Crystal; System; Theory; Remark; Result
InGaZnO₄ quenched into the amorphous state at 270 K ps⁻¹; "In atom (bonded to 5 O; 3.64 Å from the defect) at an O vacancy holding one H (charge +1; as H on metal; the missing O was bonded to 1 In, 1 Ga and 2 Zn; nearest metals Ga at 1.9 Å, In at 2.2 Å, Zn at 2.3 Å, Zn at 2.5 Å and Zn at 3.6 Å)"; DFT (r2SCAN); "such values missed their lab check, which had only other elements; a learned potential made the glass; includes a lasting rearrangement of the glass; the sign means little, as η is near 1"; "¹¹⁵In quadrupolar coupling constant C_Q -175 MHz; η (EFG) 0.99"
clean W(110) surface; "reaction Mo(C6H6)2 → C12H11Mo* + H* (by C-H scission) at a full inhibitor layer of acetic acid (bound by AcOH → C2H3O2* + ½ H2; 7.4 per nm²), 1.48 nm² cell"; optB88-vdW//r2SCAN+rVV10; "not checked against measurements; a structure isn't fully relaxed; from a constrained structure, not a true saddle; the inhibitors move aside, over an unknown barrier"; "saddle-point energy relative to the isolated reactants 6.59 eV; inhibitor-induced shift in transition-state energy (inhibited minus uninhibited surface, each at its best site) 9.45 eV"
a 4-atom Sn cluster on bare Si(100), with buckled dimers (p(2×2)); lowest form found, unreacted with the surface; r2SCAN+rVV10; "this method missed its lab check; the flat form isn't level"; "Eb = (E_slab + n E_atom − E_cluster/slab)/n 3.77 eV; binding energy relative to separate adsorbed clusters of 2 and 2 atoms (positive if bound) 0.00 eV"
amorphous In-Ga-Zn oxide (In:Ga:Zn = 1:1:2); "O atom (neighbours Ga at 1.81 Å (which has 3 O), Zn at 1.99 Å (4 O), In at 2.10 Å (6 O); 2.8 Å from the defect) at an O vacancy (charge +1; the missing O was bonded to 2 Ga and 1 Zn; nearest metals Ga at 1.5 Å, Ga at 1.8 Å, Zn at 2.0 Å, In at 3.2 Å and Zn at 3.2 Å)"; LAK on r2SCAN geometries; "a learned potential made the glass; the structure isn't a minimum in HSE06; this form is never the stable one in HSE06"; "s-projected atomic spin population (PAW sphere) 0.003 electrons; p-projected spin density integrated over the atomic PAW sphere 0.058 electrons"